Calculated properties

GeI4Si3Te4 (P1), -0.75% biaxial strain in the (010) plane | PET-OMat-S+D3(BJ) (machine-learned potential) | energy relative to the unstrained structure: 0.417 meV/atom | mean biaxial stress (tension positive): -0.256 GPa
BaNiO2 (Cmcm), +2.4% shear strain between [001] and [010] | rigid-ion Morse (force field) (remark: doubtful: it relaxed to a cell whose proportions differ from the given one's by over 8%) | energy relative to the unstrained structure: 0.996 meV/atom | σ_shear: 0.777 GPa
Ba3O9PbZr2 (P-3m1), -2.25% biaxial strain in the (0001) plane, other dimensions held | MACE-MPA-0 (machine-learned potential) | energy relative to the unstrained structure: 16.36 meV/atom | mean biaxial stress (tension positive): -7.798 GPa
MnCo (Pmma), -0.5% biaxial strain in the (001) plane | PET-OMat-S (machine-learned potential) | energy relative to the unstrained structure: 0.649 meV/atom | mean biaxial stress (tension positive): -2.058 GPa
2H delafossite silver aluminum oxide, +1.5% uniaxial strain along [1-100] | PBEsol | energy relative to the unstrained structure: 1.881 meV/atom | longitudinal stress in uniaxial tension (+) or compression (−): 3.913 GPa
Ag2GeMgSe4 (I-4), +1.6% uniaxial strain along [100], other dimensions held | LDA | energy relative to the unstrained structure: 1.448 meV/atom | longitudinal stress in uniaxial tension (+) or compression (−): 1.163 GPa
Au2BiGe2Sb (Pm), +0.5% uniaxial strain along [001] | PBEsol (remark: doubtful: the k-mesh, or the interpolation on it, may be too coarse) | energy relative to the unstrained structure: 0.177 meV/atom | longitudinal stress in uniaxial tension (+) or compression (−): 0.146 GPa
Ga2In3P3Sb2 (R3m), +3% uniaxial strain along [1-100] | PBEsol | energy relative to the unstrained structure: 5.356 meV/atom | longitudinal stress in uniaxial tension (+) or compression (−): 1.929 GPa
As4GaIn4Sb (I-4m2), +0.75% biaxial strain in the (001) plane | r²SCAN | energy relative to the unstrained structure: 0.773 meV/atom | mean biaxial stress (tension positive): 0.578 GPa
zinc-blende GeSi, +3.6% biaxial strain in the (111) plane, other dimensions held | PET-OMAD-S (machine-learned potential) | energy relative to the unstrained structure: 30.57 meV/atom | mean biaxial stress (tension positive): 5.910 GPa
InGa3As4 (Pmm2), +1% biaxial strain in the (010) plane | r²SCAN | energy relative to the unstrained structure: 2.166 meV/atom | mean biaxial stress (tension positive): 1.421 GPa
B3N2P (Imm2), +1.2% biaxial strain in the (100) plane | GFN1-xTB (tight binding) | energy relative to the unstrained structure: 4.836 meV/atom | mean biaxial stress (tension positive): 8.141 GPa
w-BN (P63mc), -2.4% uniaxial strain along [1-100] | PBEsol | energy relative to the unstrained structure: 10.26 meV/atom | longitudinal stress in uniaxial tension (+) or compression (−): -23.39 GPa
hexagonal zinc(II) sulfide, +2.4% uniaxial strain along [11-20] | LDA | energy relative to the unstrained structure: 3.139 meV/atom | longitudinal stress in uniaxial tension (+) or compression (−): 2.163 GPa
Ag4Pd4Pt (I4/mmm), +2% uniaxial strain along [001], other dimensions held | PET-OMat-S (machine-learned potential) | energy relative to the unstrained structure: 3.261 meV/atom | longitudinal stress in uniaxial tension (+) or compression (−): 3.151 GPa
fcc copper, +5.4% shear strain between [001] and [110] | SCAN+rVV10 (remark: doubtful) | energy relative to the unstrained structure: 11.21 meV/atom